Simulation summary

compound	space group	case	theory	result
cubic aluminum nitride	F-43m	-1.5% uniaxial strain along [111], other dimensions held	r2SCAN meta-GGA	avg. NN distance r<sub>NN</sub> 1.874 Å; shortest bond length from Al to its first coordination sphere 1.874 Å; first-shell Al bond distance (max.) 1.884 Å
Ti3Co2In3	P-62m	on the lattice of Zr3Co2In3	r2SCAN meta-GGA	avg. NN distance r<sub>NN</sub> 2.749 Å; average distance from the Ti site to its 12 nearest neighbors 2.992 Å